crystal  space group  case  method  remark  result  experiment
HfNbV2C4  P2/m  cell parameters taken from HfNbTi2C4  HSEsol+SOC  -  theoretical VBM–CBM gap 0.0 eV  -
LiHfPtIn  F-43m  -  MACE-MPA-0 (machine-learned potential)  -  lowest zone-centre optic mode frequency (negative when imaginary) 131.0 cm-1  -
ZnSiO3  R32  -  DFT (PBEsol)  -  lowest zone-centre optic mode frequency (negative when imaginary) 85.97 cm-1; orientationally averaged electronic relative permittivity ε_r,∞ 3.939; Tr(κ_L)/3 at room temperature 6.692 W/(m·K); phonon thermal conductivity κ_ph in the plane normal to c at room temperature 6.153 W/(m·K); mean κ_lat of the monoisotopic crystal at room temperature 6.786 W/(m·K); orientationally averaged refractive index in the long-wavelength limit 1.985  ZnSiO3 (amorphous): refractive index = 1.65 (at 589 nm)
LiRuF6  R-3  -  HISS  -  magnetization M 0.4 μ_B/atom  -
Zr2CuH2  I4/mmm  -  r2SCAN meta-GGA  without LO-TO splitting  highest phonon wavenumber at q = 0 (without LO–TO splitting) 1185 cm-1  -
HfPdIn  P6_3/mmc  -  r2SCAN meta-GGA  -  ΔE_f -0.5 eV/atom  -
As2S3  Pnma  -  GW (G₀W₀@r2SCAN)  -  theoretical VBM–CBM gap 1.8 eV  As2S3 (amorphous): optical gap = 2.32 eV (300 K, liquid quenched)
Mg3BN3  P6_3/mmc  -  HSE06 hybrid DFT  -  theoretical VBM–CBM gap 2.6 eV  -
Mg3Cd2HgSe6  P3m1  -  HSE06 hybrid DFT  -  theoretical direct band gap 1.494 eV  -
TiMoCN  Pmm2  -  HSE06 hybrid DFT  doubtful: it includes the strain energy of another functional's geometry  ΔE_f -0.6 eV/atom  -
Al5N2As3  I-4m2  -  DFT (PBEsol)  -  average volume per atom 17 A^3/atom  -
CuAuSn  F-43m  -  HSE06 hybrid DFT  doubtful: it includes the strain energy of another functional's geometry  ΔE_f 0.0 eV/atom  -
Co2Si  Fm-3m  -  HSE06 hybrid DFT  doubtful; without LO-TO splitting  highest phonon wavenumber at q = 0 (without LO–TO splitting) 651 cm-1  -
Ti2Se  P6_3/mmc  cell parameters taken from Hf2Se  revTPSS  -  DOS within ~0.2 eV of E_F 0.784 states/eV per atom  -
ordered HfIn0.5Al0.5  I-4m2  -  DFT (PBEsol)  -  average volume per atom 20 A^3/atom  -
chalcopyrite BeSiP2  -  -  DFT-LDA  -  ΔE_f -0.4 eV/atom  -
Ba2SrNa  F-43m  cell parameters taken from Ba2SrCa  DFT (PBEsol)  -  electron-phonon coupling constant λ 0.751; average distance an electron travels between collisions at room temperature 2.467 nm  -
CdInAsS  R3m  -  DFT (PBEsol)  -  lowest zone-centre optic mode frequency (negative when imaginary) 41.01 cm-1  -
AlH3  R-3c  -  PET-OMAD-S (machine-learned potential)  -  bulk modulus B_0 34 GPa  bulk modulus = 47.9 GPa (298 K, DAC XRD compression)
CaMgAu2Sn  I-4m2  -  r2SCAN meta-GGA  -  lowest zone-centre optic mode frequency (negative when imaginary) 48.72 cm-1  -
Ti3Pt3Pb2Si  P3m1  -  DD-RSH-CAM  -  theoretical VBM–CBM gap 0.9 eV  -
HfRuIrAl  F-43m  +1% [111] uniaxial strain  r2SCAN meta-GGA  -  strain-induced change in total energy 1.464 meV/atom; uniaxial stress (+ tensile, − compressive) 3.152 GPa  -
Ca3MgPBiI2  Pm  -  r2SCAN+rVV10  -  average volume per atom 31 A^3/atom  -
HfTe  I4_1md  -  rev-vdW-DF2  -  average volume per atom 24 A^3/atom  -
VCuNi  P-6m2  cell parameters taken from VPtNi  DFT (PBEsol)  -  theoretical VBM–CBM gap 0.0 eV  -
LiAgO2  Pmna  -  r2SCAN meta-GGA  -  average volume per atom 11 A^3/atom  -
ordered HgS0.25Se0.25Te0.5  R-3m  under 1.5 GPa  DFT (PBEsol)  -  average volume per atom 24 A^3/atom  -
Li6AgAuO2  P-6m2  -  SevenNet-0 (machine-learned potential)  -  elastic tensor component C11 45.51 GPa; elastic tensor component C12 48.82 GPa; elastic tensor component C13 0.07 GPa; elastic tensor component C33 95.14 GPa; elastic tensor component C44 -10.78 GPa  -
LaSeCl  F-43m  -  HSE06 hybrid DFT  -  lattice parameter a 7.013 Å; ρ 4.878 g/cm3; ⟨d_NN⟩ 3.037 Å  -
Ca2NiPtGa  Imm2  under 6 GPa  MACE-MPA-0 (machine-learned potential)  without LO-TO splitting  highest phonon wavenumber at q = 0 (without LO–TO splitting) 223 cm-1  -
HfMoSi2C4  P3m1  -  HSE03  without LO-TO splitting  highest phonon wavenumber at q = 0 (without LO–TO splitting) 905 cm-1  -
ordered Si0.5Ge0.5  Amm2  cell parameters taken from SiSn  DFT (PBEsol)  -  lowest zone-centre optic mode frequency (negative when imaginary) 79.70 cm-1  -